{"formula": "gaseous ZnCl(NSi2H6)⁻", "case": "doublet, anion of: chloro(disilylamido)zinc", "xc": "ωB97X-D3(BJ)", "stockholder (Hirshfeld) charge on Zn [e]": 0.14, "stockholder (Hirshfeld) charge on Cl [e]": -0.46, "Hirshfeld charge on the disilylamido ligand [e]": -0.68, "Hirshfeld spin density on Zn": 0.77, "Hirshfeld spin density on Cl": 0.08, "Hirshfeld spin population on the disilylamido ligand": 0.14}
{"formula": "gaseous ZnEt(nBu)⁺", "case": "doublet, cation of: butyl(ethyl)zinc", "xc": "ωB97X-D3(BJ)", "stockholder (Hirshfeld) charge on Zn [e]": 0.55, "charge on the ethyl moiety from Hirshfeld population analysis [e]": 0.10, "Hirshfeld charge on the butyl ligand [e]": 0.35, "Hirshfeld spin density on Zn": 0.06, "ethyl group Hirshfeld spin population": 0.34, "Hirshfeld spin population on the butyl ligand": 0.60}
{"formula": "gaseous Zn(NMe2)2⁻", "case": "doublet, anion of: bis(dimethylamido)zinc", "xc": "ωB97X-D3(BJ)", "remark": "the ion is at best metastable", "stockholder (Hirshfeld) charge on Zn [e]": 0.07, "Hirshfeld charge per dimethylamido ligand [e]": -0.54, "Hirshfeld spin density on Zn": 0.75, "Hirshfeld spin population per dimethylamido ligand": 0.12}
{"formula": "gaseous ZnCl2(OMe2)⁺", "case": "doublet, cation of: dichloro(dimethyl ether)zinc", "xc": "ωB97X-D3(BJ)", "stockholder (Hirshfeld) charge on Zn [e]": 0.64, "per-atom Cl Hirshfeld charge [e]": -0.02, "Hirshfeld charge on the dimethyl ether ligand [e]": 0.40, "Hirshfeld spin density on Zn": 0.01, "Hirshfeld spin density on each chlorine atom": 0.49, "Hirshfeld spin population on the dimethyl ether ligand": 0.00}
{"formula": "gaseous Zn(OAc)", "case": "name: (acetato)zinc", "xc": "ωB97X-D3(BJ)", "stockholder (Hirshfeld) charge on Zn [e]": 0.37, "Hirshfeld charge on the acetato ligand [e]": -0.37, "Hirshfeld spin density on Zn": 0.87, "Hirshfeld spin population on the acetato ligand": 0.13}
{"formula": "gaseous ZnCl(OMe)⁺", "case": "doublet, cation of: chloro(methoxo)zinc", "xc": "ωB97X-D3(BJ)", "stockholder (Hirshfeld) charge on Zn [e]": 0.77, "stockholder (Hirshfeld) charge on Cl [e]": -0.15, "methoxy group Hirshfeld charge q(OMe) [e]": 0.38, "Hirshfeld spin density on Zn": 0.02, "Hirshfeld spin density on Cl": 0.00, "Hirshfeld spin population on the methoxy ligand": 0.97}
{"formula": "gaseous ZnCl(OtBu)⁺", "case": "doublet, cation of: (tert-butoxo)chlorozinc", "xc": "ωB97X-D3(BJ)", "stockholder (Hirshfeld) charge on Zn [e]": 0.70, "stockholder (Hirshfeld) charge on Cl [e]": -0.18, "total Hirshfeld charge of the OC(CH₃)₃ fragment [e]": 0.48, "Hirshfeld spin density on Zn": 0.02, "Hirshfeld spin density on Cl": 0.00, "Hirshfeld spin population of the tert-butoxy group": 0.98}
{"formula": "gaseous ZnO⁻", "case": "doublet, anion of: zinc monoxide", "xc": "ωB97X-D3(BJ)", "stockholder (Hirshfeld) charge on Zn [e]": -0.27, "stockholder (Hirshfeld) charge on O [e]": -0.73, "Hirshfeld spin density on Zn": 0.63, "Hirshfeld spin density on O": 0.37}